Computed values

We ran PBEsol on rhombohedral ScInGa₂O₆ (space group R3, rhombohedral) and found that its me* is 0.29 mₑ.
When A-La₂O₃ is calculated with PBE0@PBE, the theoretical maximum gap around the Fermi energy is 6.393 eV and the theoretical ε(lowest unoccupied) − ε(highest occupied) is 6.393 eV. As measured, it has a band gap of 6.0 eV (approximate).
We ran LDA on a (0001) film of Al (about 12 Å thick) and found that its work function Φ is 4.28 eV.
When an alpha-GeTe(112̄0) slab (space group R3m, rhombohedral) (film 8.3 angstroms in thickness) is calculated with r²SCAN (remark: doubtful: it includes the strain energy of another functional's geometry), the surface formation energy is 0.20 J/m^2.
When a neutral S monovacancy (site 1 of 3) in 6H-ZnS (36-atom supercell) is calculated with PBEsol, the mean outward relaxation of the nearest neighbours around the defect is -0.282 Å and the maximum change in position of a host atom is 0.535 Å.
We ran PBEsol on the (100) surface of VCoSi (space group Pnma) (5.9 Å film) and found that its mean nearest-neighbour distance is 2.290 Å, its slab thickness d between the centres of the outermost atoms is 5.668 Å and its shortest nearest-neighbor distance is 2.217 Å.
We ran HSE06@PBE on a tetragonal BeZnO₂(110) slab (space group I4̄2d, tetragonal) (film 6.1 angstroms in thickness) and found that its E_vac − E_VBM is 7.67 eV.
We ran r2SCAN+D3(BJ) on WMoTe4 (space group Cm) and found that its formation energy per atom is -0.19 eV/atom.